DFT results

When Al(110) on top of SiC₂N₄(110) is calculated with r2SCAN+rVV10 (remark: this method failed a lab check: work of separation), the work per unit area to separate the interface into two free surfaces is 0.17 J m-2. When WC(101̄0) on top of tetragonal ZrO₂(001) is calculated with r2SCAN+rVV10, the shortest distance across the interface is 1.42 Å and the interface dipole (ID) is 0.47 eV. We ran r2SCAN with HSE06 band edges on the Hf₅Sn₃/6H-SiC(0001̄) interface (remark: this method failed its lab check) and found that its Schottky barrier Φn is 0.92 eV and its Schottky barrier Φp is 1.99 eV. When an amorphous Al₀.₇Si₀.₃O₁.₆₅/InP gate stack is calculated with r2SCAN with hybrid band edges (remark: a learned potential made the glass; this method failed its lab check), the conduction band offset (CBO, barrier for electrons) is 3.497 eV and the valence band offset (VBO, barrier for holes) is 3.041 eV. When Mo(110) on TaB(111) (CrB structure) is calculated with r2SCAN+rVV10, the reversible work per unit area to separate the interface into two free surfaces is 5.15 J m-2, the min(W_sep, 2γ_metal) is 5.15 J m-2, the Young's contact angle is 58 deg and the metal–substrate distance is 1.88 Å. We ran HSE06 with spin–orbit coupling on the In₀.₃₁₂₅Ga₀.₆₈₇₅As₀.₃₇₅Sb₀.₆₂₅/In₀.₅Al₀.₄₃₇₅Ga₀.₀₆₂₅As₀.₄₃₇₅Sb₀.₅₆₂₅ heterojunction on GaSb(001) and found that its conduction band offset ΔEc (positive if lower in In₀.₃₁₂₅Ga₀.₆₈₇₅As₀.₃₇₅Sb₀.₆₂₅) is 0.339 eV, its valence band offset ΔEv (positive if lower in In₀.₅Al₀.₄₃₇₅Ga₀.₀₆₂₅As₀.₄₃₇₅Sb₀.₅₆₂₅) is 0.254 eV, its calculated band gap of In₀.₃₁₂₅Ga₀.₆₈₇₅As₀.₃₇₅Sb₀.₆₂₅ is 0.262 eV and its calculated band gap of In₀.₅Al₀.₄₃₇₅Ga₀.₀₆₂₅As₀.₄₃₇₅Sb₀.₅₆₂₅ is 0.855 eV. When VH₂(110) on top of LuPd(110) is calculated with r2SCAN+rVV10, the work per unit area to separate the interface into two free surfaces is 2.37 J m-2, the shortest distance across the interface is 2.18 Å and the contact potential difference is 0.31 eV. When the InGaP (In content 50%)/SiGe (Ge content 87.5%) heterojunction on GaAs(110) is calculated with HSE06 with spin–orbit coupling (remark: this method failed a lab check: barrier for electrons), the conduction band offset ΔEc (positive if lower in In₀.₅Ga₀.₅P) is -0.257 eV. When SrTa₂O₆(100) on top of cubic LaAlO₃(110) is calculated with r2SCAN+rVV10, the work per unit area to separate the interface into two free surfaces is 3.11 J m-2, the shortest distance across the interface is 1.93 Å and the interface dipole (ID) is -0.73 eV. We ran r2SCAN meta-GGA on Mo(110) contact on 4H-SiC(0001) with Si replaced by B at the interface (0.61×10¹⁴ per cm²) (remark: an idealized interface; this method failed its lab check on Si and Ge) and found that its electron Schottky barrier height shift, doped minus undoped is -0.06 eV. We ran r2SCAN+rVV10 with HSE06 band edges on BaWO₄(001) grown on Rb₂Se₃(010) and found that its valence band offset ΔEv (positive if lower in Rb₂Se₃) is -3.89 eV and its conduction band offset ΔEc (positive if lower in Rb₂Se₃) is 0.78 eV. When the Cu(111)/monolayer HfSe₂ junction is calculated with r2SCAN+rVV10, the energy per unit area to separate the interface into unrelaxed slabs is 0.899 J m-2, the interlayer spacing at the contact is 2.416 Å, the contact work function is 4.946 eV and the VL shift on addition of the two-dimensional layer is -0.182 eV. When SrBi₂O₄(100) covered by PdCoO₂(011̄2) is calculated with r2SCAN+rVV10 with HSE06 band edges (remark: this method failed a lab check: a barrier's change between two metals on one substrate), the Schottky barrier Φn is 0.93 eV and the Schottky barrier Φp is 2.60 eV. When NbPd3 on GaAs(001) is calculated with r2SCAN with HSE06 band edges (remark: this method failed its lab check), the Schottky barrier Φn is 0.59 eV and the Schottky barrier Φp is 0.64 eV. When the ZrRh₃/AlAs(001) interface is calculated with r2SCAN with HSE06 band edges (remark: this method failed its lab check), the Schottky barrier Φn is 0.67 eV and the Schottky barrier Φp is 1.33 eV. When InSe(0001) [P6₃/mmc] covered by Ti₂O₃(0001) is calculated with r2SCAN+rVV10 with HSE06 band edges (remark: this method failed a lab check: a barrier's change between two metals on one substrate), the Schottky barrier Φn is -0.18 eV and the Schottky barrier Φp is 1.30 eV.